Computed values

1. nickel titanium oxide (NiTi2O5) (Cmcm, no. 63), at 300 K: r²SCAN+U lattice thermal conductivity 8.9 W/(m K), isotopically pure lattice thermal conductivity 9.0 W/(m K), lattice thermal conductivity in 100 nm grains 5.2 W/(m K), lattice thermal diffusivity 3.3 mm²/s, isochoric heat capacity 2.74 MJ/(m³ K), heat capacity weighted anharmonic linewidth percent of frequency 3.0